Simulation summary

* hydroxylated α-cristobalite SiO2(101) with 4.9 single silanols per nm², reaction O-Zr(MeCp)2(OMe)* + O3 → O-Zr(MeCp)(OMe)(MeCpO3)* (oxidant's insertion; following O-H* + Zr(MeCp)2Me(OMe) → O-Zr(MeCp)2(OMe)* + CH4; the grafted Zr is bonded to one O of the surface), slab model with a 1.63 nm² lateral cell: HSE06-D3(BJ)//r2SCAN+rVV10 (remark: not checked against measurements) adsorption energy of the reactant before it reacts (negative values mean binding) -0.51 eV, energy of the product relative to the separated reactants -1.05 eV, energy of reaction from isolated reactants to product, at the best site identified -1.24 eV
* dimerized silicon (100)-(2×1) whose dimers each carry one hydrogen atom and one NH2 group, the latter always on the same side of the row, reaction N-H* + SiH2(NEt2)2 → N-SiH2(NEt2)* + HNEt2 (first ligand exchange), simulation box cross-sectional area: 1.18 nm2: HSE06-D3(BJ)//r2SCAN+rVV10 with a ωB97M-V cluster correction (remark: not checked against measurements) ΔE_ads of the pre-reaction complex (negative when bound) -0.75 eV, final-state energy with the by-product desorbed, referenced to the isolated reactants 0.16 eV